First-principles data

crystal, symmetry, theory, mean atomic volume [Å³ per atom]
monoclinic GaCa2GeN, P2_1/m, r2SCAN, 20.2